First-principles data

At the RPBE//rev-vdW-DF2 level, the reaction Ni(CH2CHCH2)(Cp)* → Ni(CH2CHCH)(Cp)* + H* on Ni/Si-terminated NiSi(111) precovered with 1.9 (Cp) per nm² (1.54 nm² surface supercell) (remark: the clean surface was searched harder than the layer; the clean surface's cell may differ in width) shows a change in apparent activation energy relative to the clean surface, both measured from the gas phase of -0.16 eV.
According to r²SCAN+rVV10//rev-vdW-DF2, the reaction HCOOH* → HCOO* + H* on Ru(0001) precovered with 1.9 (MeCp) per nm² (1.59 nm² cell) (remark: the same calculation in rev-vdW-DF2 missed its lab check on clean surfaces' barriers; the clean surface's cell may differ in width) has a change in apparent activation energy relative to the clean surface, both measured from the gas phase of -0.02 eV.
At the r²SCAN+rVV10//rev-vdW-DF2 level, the reaction CH3OH* → CH3* + OH* on Rh(111) precovered with 1.9 (Cp) per nm² (1.57 nm² cell) (remark: the same calculation in rev-vdW-DF2 missed its lab check on clean surfaces' barriers; a lower path, on which other bonds change too, may exist; the slab's lower magnetic state isn't used; it binds differently on the clean surface; the clean surface's cell may differ in width) shows a change in apparent activation energy relative to the clean surface, both measured from the gas phase of 0.29 eV.
At the r²SCAN+rVV10//rev-vdW-DF2 level, the reaction Mo(CH2CHCH2)Cp(CO)2* → Mo(cyclo[CCHCHCHCH])(CH2CHCH2)(CO)2* + H* on Mo(110) precovered with 11.4 O per nm² (1.75 nm² surface supercell) (remark: the same calculation in rev-vdW-DF2 missed its lab check on clean surfaces' barriers; the layer has a lower arrangement that the search missed; the layer rearranges into a higher form than its reference, and a lower one may exist; it binds differently on the clean surface) shows a change in apparent activation energy relative to the clean surface, both measured from the gas phase of 4.56 eV.
At the RPBE//rev-vdW-DF2 level, the reaction Ir(CH2CHCHCH2)(Cp)* → Ir(CH2CHCCH2)(Cp)* + H* on Ir(111) precovered with 7.4 O per nm² (1.61 nm² surface supercell) shows a change in apparent activation energy relative to the clean surface, both measured from the gas phase of 0.34 eV.
According to rev-vdW-DF2, the reaction Ru(tmm)(CO)3* → Ru(CH2C(CH)CH2)(CO)3* + H* on Al-terminated RuAl(100) precovered with 14.9 Al per nm² (1.61 nm² cell, tmm: trimethylenemethane) (remark: this method missed its lab check on clean surfaces' barriers; the surface itself rearranges; the layer is metastable; a lower path, on which other bonds change too, may exist; it binds differently on the clean surface) has a change in apparent activation energy relative to the clean surface, both measured from the gas phase of 0.14 eV.
At the r²SCAN+rVV10//rev-vdW-DF2 level, SiH4* → SiH3* + H* on Cl-precovered, Si-terminated TaSi2(10-12) (9.2 Cl/nm²) (1.53 nm² surface supercell) (remark: the same calculation in rev-vdW-DF2 missed its lab check on clean surfaces' barriers; the layer has a lower arrangement that the search missed; the surface itself rearranges; the layer rearranges into a higher form than its reference, and a lower one may exist; may include a further rebuilding of the surface; the layer is metastable; it binds differently on the clean surface) shows a change in apparent activation energy relative to the clean surface, both measured from the gas phase of 1.59 eV.
At the optB88-vdW//rev-vdW-DF2 level, the reaction Cu(dmap)2* → Cu(dmap)* + dmap* on Al-terminated θ-CuAl2(001) precovered with 1.1 dmap per nm² (1.83 nm² cell, dmap: 1-dimethylamino-2-propoxide) (remark: the same calculation in rev-vdW-DF2 missed its lab check on clean surfaces' barriers; the surface itself rearranges; it binds differently on the clean surface; the clean surface's value is doubtful) shows a change in apparent activation energy relative to the clean surface, both measured from the gas phase of 0.40 eV.